Simulation summary

HfNI (space group R-3m) / PBE+D3(BJ) / CBM effective mass: 1.02 m_0
Cu3Sn (space group P6_3/mmc) / LDA (VWN) / DOS near E_F (about ±0.2 eV): 0.267 states/eV per atom
(11-20)-oriented ordered MgS0.5Se0.5 surface (space group P3m1), thickness t = 4.1 Å / PBEsol (remark: doubtful: it includes the strain energy of another functional's geometry) / γ_surf: 0.49 J/m^2
InSb (space group Pa-3), (001) surface, 11.9 Å film / PBEsol / mean NN distance: 2.792 Å / vertical distance between the film's topmost and bottommost nuclei: 10.42 Å / separation of the closest pair of atoms: 2.759 Å